CaNbB4 (P6/mmm), interstitial N; r²SCAN; volume that one added N atom takes up 10.4 Å³; change of the cell's net moment with one N atom added 0.00 μB